Calculated properties

When the recoil ejection of SiBr from the surface of Si(100)-(2×1):H surface (one H per dimer atom) after substitution of Br for H at 0.8 sites/nm² (kick along the outward normal to the group SiBr as a whole, which has 3 Si-Si bonds to the surface and whose Si lies 2.08 Å below the highest atom, 1.18 nm² cell at 0 K, one trajectory after a recoil of 19.06 eV, the departing fragment being the kicked atoms with any ligands that hung on them, less any that have broken away) is calculated with r²SCAN molecular dynamics, the kinetic energy associated with the fragment's normal velocity at 72.03 fs is 9.58 eV, the kinetic energy associated with the fragment's normal velocity at 85.81 fs is 8.73 eV and the kinetic energy associated with the fragment's normal velocity at 98.13 fs is 8.15 eV. When an O atom (bonded to 4 In and 1 Zn; 3.52 Å from the defect) at an O vacancy holding two H (charge 0; as two H on metals; the missing O was bonded to 2 In and 1 Zn; nearest metals Zn at 1.9 Å, In at 2.2 Å, In at 2.4 Å, Zn at 3.2 Å and In at 3.4 Å) in amorphous ternary oxide containing indium and zinc in a mole ratio of 5 to 1 is calculated with LAK on r²SCAN geometries (remark: such values missed their lab check; a learned potential made the glass; the structure isn't a minimum in HSE06), the oxygen-17 quadrupolar coupling C_Q is -1.74 MHz.